Crystal & Case & Method & Remark & Minimum segregation energy over all sites, relative to a substitutional site in bulk Mo (negative if bound) [eV] \\
\hline
solute Al at a Σ = 3 (110) twist boundary in BCC Mo & one solute per 0.84 nm² of boundary area & RPBE & the same calculation in r2SCAN missed its lab check & 0.03 \\